When Ni1 Rh1 Zn3 (space group Cmcm, #63) is calculated with r²SCAN, the intensity reflection coefficient at 450 nm is 50 %, the intensity reflection coefficient at 550 nm is 57 %, the intensity reflection coefficient at 633 nm is 57 % and the intensity reflection coefficient at 650 nm is 58 %.
We ran r²SCAN on BaPdSi3 (space group I4mm) and found that its intensity reflection coefficient at 450 nm is 48 %, its intensity reflection coefficient at 550 nm is 45 %, its intensity reflection coefficient at 633 nm is 45 % and its intensity reflection coefficient at 650 nm is 46 %.
When Ca1 Ge4 Ir4 Y1 (space group P4/mmm, #123) is calculated with r²SCAN, the intensity reflection coefficient at 450 nm is 39 %, the intensity reflection coefficient at 550 nm is 43 %, the intensity reflection coefficient at 633 nm is 48 % and the intensity reflection coefficient at 650 nm is 49 %.
We ran r²SCAN on CaYCu4 (space group Immm) and found that its intensity reflection coefficient at 450 nm is 51 %, its intensity reflection coefficient at 550 nm is 56 %, its intensity reflection coefficient at 633 nm is 71 % and its intensity reflection coefficient at 650 nm is 71 %.